Calculations on Al₆TeO₁₂ (R3̄) (temperature: 300) with DFT-HSE06 yield a lattice thermal conductivity along c at 300 K by the Boltzmann equation in HSE06 of 23.30 W/(m K).
With DFT-HSE06, we obtain for CuIrO₂ (R3̄m) (temperature: 300) a lattice thermal conductivity along c at 300 K by the Boltzmann equation in HSE06 of 70.60 W/(m K).
Calculations on ZnBe4Te5 (I-4m2) (temperature: 300) with DFT-HSE06 yield a lattice thermal conductivity along c at 300 K by the Boltzmann equation in HSE06 of 15.33 W/(m K).
Calculations on Al₂TeS₄ (I4/m) (temperature: 300) with HSE06+D3 yield a lattice thermal conductivity along c at 300 K by the Boltzmann equation in HSE06 of 9.06 W/(m K).
Calculations on monoclinic WO₂ (temperature: 300) with DFT-HSE06 yield a lattice thermal conductivity along c at 300 K by the Boltzmann equation in HSE06 of 27.27 W/(m K) and a rise in the lattice thermal conductivity in HSE06 at 300 K with one isotope of each element of 0.8 %.
Calculations on Be3Se2S (Cmc21) (temperature: 300) with DFT-HSE06 yield a lattice thermal conductivity along c at 300 K by the Boltzmann equation in HSE06 of 50.61 W/(m K).
With DFT-HSE06, we obtain for MgNb₆O₁₆ (P1) (temperature: 300) a lattice thermal conductivity along c at 300 K by the Boltzmann equation in HSE06 of 3.38 W/(m K).
With DFT-HSE06, we obtain for HfSi2O3N2 (Pbam) (temperature: 300, grain: 20) a lattice thermal conductivity along c at 300 K by the Boltzmann equation in HSE06 of 50.92 W/(m K).
Calculations on 2H-SiC (P6₃mc) (temperature: 300) with DFT-HSE06 yield a lattice thermal conductivity along c at 300 K by the Boltzmann equation in HSE06 of 481.74 W/(m K). In the lab, SiC (4H, P63mc) shows a thermal conductivity of 345 W/(m K) (single crystal, along c, 300 K, semi-insulating).
Calculations on SrBiScHfO₆ (Pc) (temperature: 300) with DFT-HSE06 yield a lattice thermal conductivity along c at 300 K by the Boltzmann equation in HSE06 of 1.80 W/(m K).
With DFT-HSE06, we obtain for LiAlGe₂Si₅As₂ (P3m1) (temperature: 300) a lattice thermal conductivity along c at 300 K by the Boltzmann equation in HSE06 of 3.57 W/(m K).
With DFT-HSE06, we obtain for LiPN₂ (I4̄2d) (temperature: 300) a lattice thermal conductivity along c at 300 K by the Boltzmann equation in HSE06 of 46.11 W/(m K).
With DFT-HSE06, we obtain for GeSi3C4 (I-42m) (temperature: 300) a lattice thermal conductivity along c at 300 K by the Boltzmann equation in HSE06 of 191.34 W/(m K).
Calculations on Al₄Ge₃O₁₂ (C2/m) (temperature: 300) with DFT-HSE06 yield a lattice thermal conductivity along c at 300 K by the Boltzmann equation in HSE06 of 16.74 W/(m K).
Calculations on Y₇ScO₁₂ (R3̄) (temperature: 300) with DFT-HSE06 yield a lattice thermal conductivity along c at 300 K by the Boltzmann equation in HSE06 of 11.10 W/(m K).
With DFT-HSE06, we obtain for TlNpO₄ (P2₁/c) (temperature: 300) a lattice thermal conductivity along c at 300 K by the Boltzmann equation in HSE06 of 1.04 W/(m K).
Calculations on CdInPS (P3m1) (temperature: 300) with DFT-HSE06 yield a lattice thermal conductivity along c at 300 K by the Boltzmann equation in HSE06 of 21.37 W/(m K).
Calculations on BaLa₄Si₃O₁₃ (P6₃) (temperature: 300) with DFT-HSE06 yield a lattice thermal conductivity along c at 300 K by the Boltzmann equation in HSE06 of 1.37 W/(m K).
With DFT-HSE06, we obtain for GaBP₂ (I4̄2d) (temperature: 300) a lattice thermal conductivity along c at 300 K by the Boltzmann equation in HSE06 of 69.12 W/(m K).
Calculations on Ag2BeSiO4 (Pc) (temperature: 300) with DFT-HSE06 yield a lattice thermal conductivity along c at 300 K by the Boltzmann equation in HSE06 of 2.44 W/(m K).
Calculations on LiVRuGe (F4̄3m) (temperature: 300) with DFT-HSE06 yield a lattice thermal conductivity along c at 300 K by the Boltzmann equation in HSE06 of 27.10 W/(m K) and a rise in the lattice thermal conductivity in HSE06 at 300 K with one isotope of each element of 12.1 %.
Calculations on GeTe₂ (I4̄2d) (temperature: 300) with DFT-HSE06 yield a lattice thermal conductivity along c at 300 K by the Boltzmann equation in HSE06 of 1.64 W/(m K).
Calculations on TiSn₇O₁₆ (Cmmm) (temperature: 300) with DFT-HSE06 yield a lattice thermal conductivity along c at 300 K by the Boltzmann equation in HSE06 of 26.48 W/(m K).
Calculations on BeP₂N₄ (I4̄2d) (temperature: 300) with DFT-HSE06 yield a lattice thermal conductivity along c at 300 K by the Boltzmann equation in HSE06 of 162.91 W/(m K).
With DFT-HSE06, we obtain for chalcopyrite CuAlS₂ (temperature: 300) a lattice thermal conductivity along c at 300 K by the Boltzmann equation in HSE06 of 6.13 W/(m K).
Calculations on HgAl₂SiAs₄ (I4̄2m) (temperature: 300, grain: 50) with DFT-HSE06 yield a lattice thermal conductivity along c at 300 K by the Boltzmann equation in HSE06 of 8.06 W/(m K) and a share of the lattice thermal conductivity in HSE06 at 300 K that is left in grains of 50 nm of 37 %.
With DFT-HSE06, we obtain for SiPS (Pnma) (temperature: 300) a lattice thermal conductivity along c at 300 K by the Boltzmann equation in HSE06 of 6.48 W/(m K).
Calculations on Al2SiO5 (Pnnm) (temperature: 300) with DFT-HSE06 yield a lattice thermal conductivity along c at 300 K by the Boltzmann equation in HSE06 of 12.90 W/(m K). In experiments on it, the thermal conductivity is 7.58 W/(m K) (andalusite, 293 K).
With DFT-HSE06, we obtain for CsKPdC₂ (C2/m) (temperature: 300) a lattice thermal conductivity along c at 300 K by the Boltzmann equation in HSE06 of 9.19 W/(m K).
Calculations on Ba₃La(BO₃)₃ (R3̄) (temperature: 300) with DFT-HSE06 yield a lattice thermal conductivity along c at 300 K by the Boltzmann equation in HSE06 of 0.89 W/(m K).
With DFT-HSE06, we obtain for irarsite (IrAsS) (P2₁3) (temperature: 300) a lattice thermal conductivity along c at 300 K by the Boltzmann equation in HSE06 of 46.35 W/(m K).
With DFT-HSE06, we obtain for HgAl₂SnAs₄ (I4̄2m) (temperature: 300, grain: 50) a lattice thermal conductivity along c at 300 K by the Boltzmann equation in HSE06 of 5.16 W/(m K) and a share of the lattice thermal conductivity in HSE06 at 300 K that is left in grains of 50 nm of 40 %.